At the DFT (r2SCAN) level, an ordered substitutional alloy with In occupying 1/16 of the W sites in W (space group Im-3m) (neutral W15In cell of symmetry Pm-3m, in tension along [100], other stresses relaxed) shows a σ_true at 15% tensile strain of 24.3 GPa, a σ_true at 17.5% tensile strain of 24.5 GPa, a σ_true at 18.1% tensile strain of 24.5 GPa, a σ_true at 18.8% tensile strain of 24.3 GPa, a σ_true at 19.4% tensile strain of 23.7 GPa and a σ_true at 20% tensile strain of 22.4 GPa.
At the DFT-LDA level, a bilayer of PtSSe (S-Pt-Se from the bottom) on PtSSe (Se-Pt-S from the bottom) sliding from AcB CaB to AcB AbC stacking (sites lettered from the bottom, anions in capitals) (remark: not checked against measurements; the LDA lacks long-range dispersion) shows an interlayer adhesion energy of 16.60 meV/Å².
According to r2SCAN + harmonic transition-state theory, oxygen vacancy (V_O) close to the interface between amorphous Al2O3 and amorphous SiO2 (6.1 Å into the amorphous SiO2 from interface 1, total charge +1, reaction: among the atoms of Si-H-Si, a step that breaks Si-H and forms O-H) (remark: one path at one site in one model; a more direct path may be much lower; may include a change elsewhere in the stack; more than one step, with one saddle converged; only H's modes are counted; no tunnelling; not checked against measurements) has a kf,H/kf,D at 125 °C of 2.3, a kf,H/kf,D at 400 °C of 1.8, a hydrogen-to-deuterium isotope effect on the backward reaction rate at 125 °C of 4.4 and a hydrogen-to-deuterium isotope effect on the backward reaction rate at 400 °C of 2.5.
At the DLPNO-CCSD(T)/CBS//B3LYP-D4 plus ωB97M-V/SMD solvation with no outer waters level, the solution-phase equilibrium C3H4O4 + [Zr(OH)2(H2O)6]²⁺ ⇌ [Zr(C3H3O4)(OH)(H2O)4]²⁺ + 3 H2O (solvent: water) (ligand, in any protonation state: malonate) (remark: not checked against measurements, and ωB97M-V/SMD's mean absolute error on binding constants is 9.3 log units) shows a base-10 logarithm of the equilibrium constant at 25 °C of 6.1.
According to PBEsol on HSE06 geometries, Cr in an interstitial position neighboring Zn on a lattice site in Si (charge +1, spin 3/2, about C3v symmetry, nucleus: Zn with 4 Si at 2.28 to 2.55 Å and 1 Cr at 2.45 Å, part of the defect, 2.45 Å from the atom with the most spin) (remark: may be spin-contaminated) has a ⁶⁷Zn quadrupolar coupling constant CQ of -49.3 MHz and an integrated spin magnetization in the atom's Voronoi volume of -0.058 electrons.
At the r2SCAN ΔSCF level, an O atom (neighbours In at 2.08 Å (which has 5 O), Ga at 2.11 Å (5 O), In at 2.14 Å (5 O), Zn at 2.14 Å (4 O); 2.79 Å from the defect) at an O vacancy (charge +2; the missing O was bonded to 1 In, 1 Ga and 1 Zn; nearest metals Zn at 2.3 Å, In at 2.4 Å, Ga at 2.6 Å, In at 3.0 Å and In at 3.2 Å) in amorphous In-Ga-Zn oxide (In:Ga:Zn = 2:3:1) (remark: not checked against measurements; a learned potential made the glass; includes a lasting rearrangement of the glass; without the cell's charged background, about 0.2 eV higher per unit of positive charge) shows an O 1s binding energy relative to the average for oxygen in the defect-free film of -0.02 eV.
According to harmonic transition-state theory on RPBE//rev-vdW-DF2, cyclo[CH(SiI2)CHCHCHCH]* ⟶ (Cp)* + SiI2* on Mo5Si3(110) with Si termination has a log10 of the forward rate constant in s⁻¹ at 200 °C of 4.2, a log10 of the forward rate constant in s⁻¹ at 300 °C of 5.8, a log10 of the forward rate constant in s⁻¹ at 400 °C of 7.0 and a log10 of the reverse reaction rate per site in s⁻¹ at unit coverages and 300 °C of 6.5.
According to HSE06 (partly with r2SCAN force constants) + T-matrix and Boltzmann transport, a substitutional W impurity at the Al site in AlN (charge +2, 1 unpaired electron, no free-carrier scattering, 1e20 defects/cm³, averaged over directions) (remark: the same calculation in r2SCAN missed its lab check on dopants that give free carriers; leaves out scattering by the defect's spin or reorientation; from a small supercell, whose images affect the defect strongly; the force constants are rough) has a phonon thermal conductivity at 300 K with the defect's mass mismatch but unchanged force constants of 121 W m-1 K-1.
At the hybrid DFT (HSE06) level, an O vacancy with added N near the Al2O3/Ga-terminated GaAs(001) interface (0.1 Å into the amorphous Al2O3 from interface 1, the upper cation-terminated (001) face of GaAs against Al2O3) (remark: one site in one model) shows a spin-only total magnetic moment of the supercell, charge state 0 of 1 μ_B, a distance from the N atom to its nearest bonded neighbor, Al, in the 0 charge state of 1.871 angstrom, an IAO charge on the nitrogen atom (q = 0) of -0.68 e and a Hirshfeld spin population of the most spin-polarized atom, N, charge state 0 of 0.65 μ_B.
According to rev-vdW-DF2, the band of the antisymmetric C-H stretch of CH3 bonded to Mo and Si (2 modes per cell) at the reacting site after the step SiHMe3 → SiMe3* + H* on bare Mo(110) (1.1 nm² cell) (remark: such values missed their lab check in r2SCAN+rVV10; the product may have lower forms) has an intensity-weighted average harmonic wavenumber of 3013 cm⁻¹.
At the r2SCAN + one-dimensional multiphonon theory with HSE06 coupling level, Co on Si's site in 3C-SiC (space group F-43m) (net spin 1 μB at charge 0 and 2 μB at charge -1, in a metastable form at charge -1) (remark: the carrier changes its orbital on the way; from an extrapolated curve; such values missed their lab check badly, and real capture can be far faster) shows a direct multiphonon electron capture cross-section at 300 K, charge state 0 of 1.4e-15 cm².
At the HSE06 on r2SCAN geometries level, an In atom (bonded to 4 O; to 5 O without the defect; 2.63 Å from the defect) at interstitial H (charge -1; as H on metal; nearest metals Zn at 1.7 Å, Zn at 1.7 Å, Zn at 2.6 Å, In at 2.6 Å and In at 3.3 Å) in amorphous indium-zinc oxide (1:5 In:Zn) (remark: such values missed their lab check, which had only other elements; a learned potential made the glass; usually not the lowest form at this charge; the sign means little, as η is near 1) shows a C_Q (e²qQ/h) of ¹¹⁵In of 154 MHz.
At the DFT-LDA level, the 8-formula-unit perovskite BaTiO3 cell containing 1 In in place of Ti and 1 H on interstitial sites (lowest arrangement found, stress-free, space group P1, pseudocubic axes a ≤ b ≤ c) (remark: the same calculation in PBEsol on the r2SCAN+rVV10 structure missed its lab check) shows an ε∞,aa of 5.83, a relative permittivity at optical frequencies for E ∥ b of 5.61 and an optical dielectric constant along the c axis of 5.53.
At the r2SCAN+rVV10 level, a surface O atom (bonded to 2 Al, and to Co of the adsorbate; accepting an H bond from O; 0.1 Å below the adsorbate-free surface's top heavy atom) beside the adsorbed product of the step O-H* + CoCp(CO)2 → O-Co(CO)2* + CpH on hydroxylated α-Al2O3 (0001) facet with bridge-bonded OH at a surface concentration of 15.3/nm² (coverage 0.73 per nm²) (remark: the product may have lower forms) shows a minimum bond distance r_min(O–Al) of 1.80 angstrom, a max. O-Al bond distance of 1.86 angstrom, a r(O_surf–Co_ads) of 1.84 angstrom and a H-bond distance as acceptor, measured to the H on the donor O of 2.15 angstrom.
At the harmonic transition-state theory on RPBE//rev-vdW-DF2 level, the reaction HCl* → Cl* + H* on Si-terminated NiSi2(111) precovered with 15.6 Ni per nm² (1.15 nm² cell) shows a log10 of the forward rate constant in s⁻¹ at 200 °C of 11.5, a log10 of the forward rate constant in s⁻¹ at 300 °C of 11.5, a log10 of the forward rate constant in s⁻¹ at 400 °C of 11.6, a log10 of the reverse reaction rate per site in s⁻¹ at unit coverages and 300 °C of 8.8 and a common logarithm of the reaction probability per molecule striking the surface from the gas at 300 °C of -2.9.
At the r2SCAN+rVV10 + transition-state theory with a kT/h prefactor level, the silicon dangling-bond defect with one germanium, one oxygen and one silicon neighbor close to the interface of SiO2 on Si0.5Ge0.5(001) strained to the silicon lattice constant (0.7 Å into the Si0.5Ge0.5 from interface 2, total charge 0, reaction: Si-H + H′2 → Si-H′ + HH′) (remark: one path at one site in one model; the products have a lower arrangement; the same calculation in HSE06 missed its lab check) shows a base-10 logarithm of the reverse rate constant (s⁻¹) including zero-point energy at 125 °C of -3.9 and a base-10 logarithm of the reverse rate constant (s⁻¹) including zero-point energy at 400 °C of 3.2.
At the HSE06 on r2SCAN geometries level, an In atom (with a share of the trapped electrons; neighbours O at 2.12, 2.21, 2.22 and 2.34 Å; H at 2.11 Å; nearest metal Ga at 2.53 Å; 1.82 Å from the defect) at an O vacancy holding one H (charge -1; as H on metal; the missing O was bonded to 2 In and 1 Ga; nearest metals Ga at 1.7 Å, In at 1.8 Å, In at 2.2 Å, Ga at 3.1 Å and Ga at 3.4 Å) in a-In–Ga–Zn–O with cation ratio In:Ga:Zn = 3:2:1 (remark: such values missed their lab check, which had only other elements; a learned potential made the glass; it may ionize in a larger cell; metals trap two of the electrons, and in HSE06 such forms are almost never as stable as charge +1) shows a C_Q (e²qQ/h) of ¹¹⁵In of -323 MHz and an electric field gradient asymmetry parameter of 0.68.
According to HSE06 ΔSCF on r2SCAN+rVV10 geometries, a C atom (in C4H10Ga; bonded to 3 H and C; 2.0 Å above the adsorbate-free surface's top heavy atom) of the adsorbed product of the step O-H* + GaEt3 → O-GaEt2* + C2H6 on hydroxylated monoclinic HfO2(-111) surface (2.3 terminal OH/nm², 2.3 bridging OH/nm²) (coverage 0.76 per nm²) (remark: its lab check passed, but had no case like this; the product may have lower forms) has a C 1s core ionization energy (relative to the vacuum level of the surface with no adsorbate, calibrated using one experimental peak) of 289.56 eV.
According to DD-r2SCAN, a substitutional Na impurity at the Zn site neighboring a substitutional Na impurity at the Zn site in ZnO (in its lowest form at each charge) (remark: the pair may not be bound; not checked against measurements) has a relaxation volume for q = -2, EF at the VBM of 9.6 Å^3, a charge-state -2 relaxation volume, Fermi level pinned to the conduction band edge of 4.7 Å^3, a strain derivative of the defect formation energy, dE_f/dε, for biaxial tension in the (001) plane, q = -2, EF at the VBM of -119 meV/%, a rate of change of the formation energy with uniaxial-stress tensile strain along [100], q = -2, Fermi energy at the valence band edge, lowest value over orientations of -34 meV/% and a strain coefficient of the formation energy (tension positive) for uniaxial loading along [100] with free lateral relaxation, most positive over orientations, charge -2, Fermi level at EV of -32 meV/%.
At the PBEsol on HSE06 geometries level, O on a lattice site neighboring Al on a lattice site in C (space group Fd-3m) (charge 0, spin 1/2, about Cs symmetry) shows a total spin-up minus spin-down population of the Al atoms of 0.01 electrons, a total spin-up minus spin-down population of the C atoms of 0.90 electrons and a total spin-up minus spin-down population of the O atoms of 0.09 electrons.
According to r2SCAN+rVV10, B2H6 on clean β-Si3N4(0001) (coverage 0.67 per nm², intact) (remark: the surface is metastable, as it has a lower form; at best metastable, as a reacted form is lower in r2SCAN+rVV10) has a substrate deformation energy E_def,sub of 0.12 eV, an adsorbate deformation energy of 0.14 eV, an interaction energy between the distorted adsorbate and distorted surface of -1.09 eV and an Ec^nl contribution to E_ads of -0.20 eV.
At the PBEsol ΔSCF on HSE06 geometries level, an O atom (bonded to 2 Hf at 1.92 to 1.97 Å with an angle of 109°; 3.2 Å from the defect's centre; 0.3 Å into the monoclinic HfO2 from the interface) at an O vacancy (charge -2; 3.5 Å into the monoclinic HfO2 from the interface) in a stack of m-HfO2(001) on a-SiO2 (remark: atoms' shifts narrowly missed their lab check; one small model of the interface) shows an O 1s BE shift vs. the same atom without the defect of -1.17 eV, an O 1s core-level shift in the initial-state approximation, with respect to the same atom in the absence of the defect of -0.76 eV and a final-state (screening) contribution to the O 1s binding energy shift relative to the same atom in the defect-free structure of -0.41 eV.
At the ωB97M-V//ωB97X-D3(BJ) level, the gas-phase insertion pathway from MoBr4 + SiF2 to Mo(SiBrF2)Br3 (remark: this method missed its lab check on transition metals' reaction enthalpies) shows an enthalpy of reaction at 298 K of -131.6 kJ mol⁻¹, a ΔGr at 1 bar and 100 °C of -71.7 kJ mol⁻¹, a ΔGr at 1 bar and 200 °C of -55.1 kJ mol⁻¹, a ΔGr at 1 bar and 300 °C of -38.5 kJ mol⁻¹ and a ΔGr at 1 bar and 400 °C of -22.0 kJ mol⁻¹.
According to RPBE ΔSCF on r2SCAN+rVV10 geometries, a C atom (bonded to H, 2 C and Ru; C-C 1.44 to 1.48 Å, C-Ru 2.14 Å; one of 2 alike) of intact adsorbed Ru(EtCp)2 on uncovered (111) face of palladium (coverage 0.95 per nm²) (remark: its lab check passed, but had no case like this; partly dissociated, with a bond stretched by over 18%) has a binding energy of the C 1s photoemission line (zero at the Fermi level, calibrated using one measured line) of 283.94 eV.